First-principles data

monoclinic ZrTi5C6(010) (space group C2/m, No. 12), 13.9 Å thin film; LDA; near-Fermi-level density of states (DOS, window half-width ≈ 0.2 eV): 0.338 states/eV per atom
SrPdAgGe2 (space group I-4m2), In substituting for Pd, 1 in 5; SOGGA (remark: doubtful: it includes the strain energy of another functional's geometry); ΔE_sub: 0.58 eV
trigonal LaInAl (space group P31m, No. 157), point defect Al(i)⁰, 27 atoms per supercell; r2SCAN (remark: doubtful: the cells may differ in a second way, such as a distortion that only some of them made, so their differences needn't come from the stated change); near-Fermi-level density of states (DOS, window half-width ≈ 0.4 eV): 0.414 states/eV per atom
TiS2I2, sheet; optPBE-vdW; ionization potential: 6.03 eV
stillwellite-type lead borophosphate, point defect H(i)⁰, 24 atoms per supercell; PBEsol; computed maximum bandgap in the neighbourhood of the Fermi energy: 4.191 eV; computed electronic gap between occupied and empty levels: 0.000 eV
tetragonal La3AuGa2 (space group P4/mmm, No. 123); PET-MAD-S 1.6 (machine-learned potential); c44: 17.31 GPa; isotropic Poisson ratio (VRH): 0.396; isotropic aggregate V_P: 3.005 km/s; polycrystalline transverse sound velocity: 1.248 km/s; θ_D from elastic constants: 140.7 K
Sr3Ti2O6 (space group I4/mmm), N substituting for O (next to 1 Ti), 3.33% N; PBEsol; near-Fermi-level density of states (DOS, window half-width ≈ 0.4 eV): 0.357 states/eV per atom
TiPt3Se8 (space group P-3m1), neutral Se vacancy (site 2 of 4), 36-atom cell; HSE06+D3(BJ) (remark: doubtful: the average over energy may be far from the value at the Fermi level itself, and can even change the other way); near-Fermi-level density of states (DOS, window half-width ≈ 0.4 eV): 0.198 states/eV per atom
monoclinic ScBi2S4Cl(010) (space group C2/m, No. 12), 9.8 Å thin film; HSE06; electron affinity (EA): 4.55 eV
tetragonal CuCo2Te4 (space group I4_1/amd, No. 141); rev-vdW-DF2; near-Fermi-level density of states (DOS, window half-width ≈ 0.4 eV): 0.444 states/eV per atom
tetragonal Al4NPAs2 (space group I-42m, No. 121); r2SCAN; incompressibility: 102 GPa
V12Cr2FeRu (space group I4/mmm); r2SCAN; computed E_gap: 0.00 eV
trigonal Hf3NbAl2C2 (space group P3m1, No. 156), point defect Ge(Al) (next to 6 Al, 3 Hf and 3 Nb), substitution level 1/8; PET-OMat-S (machine-learned potential); ΔE_sub: -0.40 eV
orthorhombic Sr2RuCo3Ge4 (space group C222, No. 21); HSE06; near-Fermi-level density of states (DOS, window half-width ≈ 0.4 eV): 0.283 states/eV per atom
tetragonal Fe5Co3(100) (space group I4/mmm, No. 139), 5.9 Å thin film; r2SCAN; E_surf: 2.70 J/m^2
MnFe3Ni (space group R3m), (11-20) surface, 8.5 Å film; PBEsol (remark: doubtful); near-Fermi-level density of states (DOS, window half-width ≈ 0.2 eV): 1.342 states/eV per atom; near-E_F spin polarization: -6.57 %; highest spin magnetic moment among all atomic sites: 3.365 Bohr magnetons